Calculated properties

formula  space group  functional  result
monoclinic Ba₃FeN₄Ti  C2/m  PET-OMat, harmonic, on a structure that the potential relaxed and DFT didn't  lowest Γ-point optical phonon frequency from a machine-learned potential (negative if imaginary) 48 1/cm; ω_max(Γ) (MLIP, no LO-TO splitting) 886 1/cm; MLIP-predicted frequency of the softest cell-doubling mode (negative for an unstable mode) 21 1/cm; most negative phonon frequency (MLIP, 0 if no imaginary modes) 0 1/cm; highest phonon frequency from a machine-learned interatomic potential 888 1/cm; average vibrational frequency calculated with a machine-learned force field 268 1/cm
hexagonal Ge₃Pt₂  P6₃/mmc  PET-MAD, harmonic, on a structure that the potential relaxed and DFT didn't  lowest Γ-point optical phonon frequency from a machine-learned potential (negative if imaginary) 22 1/cm; ω_max(Γ) (MLIP, no LO-TO splitting) 206 1/cm; MLIP-predicted frequency of the softest cell-doubling mode (negative for an unstable mode) 15 1/cm; most negative phonon frequency (MLIP, 0 if no imaginary modes) 0 1/cm; highest phonon frequency from a machine-learned interatomic potential 229 1/cm; average vibrational frequency calculated with a machine-learned force field 133 1/cm
monoclinic AgP₃Ru₂  Pm  PET-MAD, harmonic, on a structure that the potential relaxed and DFT didn't  lowest Γ-point optical phonon frequency from a machine-learned potential (negative if imaginary) 19 1/cm; ω_max(Γ) (MLIP, no LO-TO splitting) 551 1/cm; MLIP-predicted frequency of the softest cell-doubling mode (negative for an unstable mode) 9 1/cm; most negative phonon frequency (MLIP, 0 if no imaginary modes) 0 1/cm; highest phonon frequency from a machine-learned interatomic potential 551 1/cm; average vibrational frequency calculated with a machine-learned force field 239 1/cm
monoclinic CY  C2/m  PET-OMat, harmonic, on a structure that the potential relaxed and DFT didn't  lowest Γ-point optical phonon frequency from a machine-learned potential (negative if imaginary) 58 1/cm; ω_max(Γ) (MLIP, no LO-TO splitting) 1420 1/cm; MLIP-predicted frequency of the softest cell-doubling mode (negative for an unstable mode) 35 1/cm; most negative phonon frequency (MLIP, 0 if no imaginary modes) 0 1/cm; highest phonon frequency from a machine-learned interatomic potential 1420 1/cm; average vibrational frequency calculated with a machine-learned force field 301 1/cm
rhombohedral Al₂MoSe₄  R3̄  PET-MAD, harmonic, on a structure that the potential relaxed and DFT didn't  lowest Γ-point optical phonon frequency from a machine-learned potential (negative if imaginary) 22 1/cm; ω_max(Γ) (MLIP, no LO-TO splitting) 402 1/cm; most negative phonon frequency (MLIP, 0 if no imaginary modes) 0 1/cm; highest phonon frequency from a machine-learned interatomic potential 402 1/cm; average vibrational frequency calculated with a machine-learned force field 194 1/cm; edge ratio ν_high/ν_low of the lowest-lying vibrational band gap predicted by an ML potential (1 for a gapless spectrum) 1.08
orthorhombic Al₂As₂Sn  Amm2  PET-MAD, harmonic, on a structure that the potential relaxed and DFT didn't  lowest Γ-point optical phonon frequency from a machine-learned potential (negative if imaginary) 20 1/cm; ω_max(Γ) (MLIP, no LO-TO splitting) 394 1/cm; MLIP-predicted frequency of the softest cell-doubling mode (negative for an unstable mode) -3 1/cm; highest phonon frequency from a machine-learned interatomic potential 394 1/cm
orthorhombic Ag₂NbO₃  Pmma  PET-MAD, harmonic, on a structure that the potential relaxed and DFT didn't  lowest Γ-point optical phonon frequency from a machine-learned potential (negative if imaginary) -261 1/cm; ω_max(Γ) (MLIP, no LO-TO splitting) 715 1/cm; MLIP-predicted frequency of the softest cell-doubling mode (negative for an unstable mode) -259 1/cm; most negative phonon frequency (MLIP, 0 if no imaginary modes) -261 1/cm; highest phonon frequency from a machine-learned interatomic potential 870 1/cm
BaZnTi2N4  P-62c  PET-MAD, harmonic, on a structure that the potential relaxed and DFT didn't  lowest Γ-point optical phonon frequency from a machine-learned potential (negative if imaginary) -67 1/cm; ω_max(Γ) (MLIP, no LO-TO splitting) 886 1/cm; MLIP-predicted frequency of the softest cell-doubling mode (negative for an unstable mode) -46 1/cm; most negative phonon frequency (MLIP, 0 if no imaginary modes) -67 1/cm; highest phonon frequency from a machine-learned interatomic potential 893 1/cm